Calculated properties

Formula & Space group & Theory & Result \\
\hline
potassium hexachlorotantalate(IV) & Fm-3m, cubic & HSE06 & computed minimum direct band gap 1.46 eV \\
RaSr$_{4}$Cl$_{10}$ & R-3m, rhombohedral & HSE06 & computed minimum direct band gap 6.79 eV; computed electronic band gap E$_{g}$ with SOC included 6.49 eV; computed minimum direct band gap with spin-orbit coupling 6.76 eV \\
C$_{10}$H$_{8}$CdN$_{2}$O$_{2}$S$_{2}$ & P2$_{1}$/c, monoclinic & r2SCAN+rVV10 & computed minimum direct band gap 2.66 eV \\
CsCuSc$_{2}$S$_{4}$ & Cmcm, orthorhombic & HSE06 & computed minimum direct band gap 1.89 eV; computed electronic band gap E$_{g}$ with SOC included 1.84 eV \\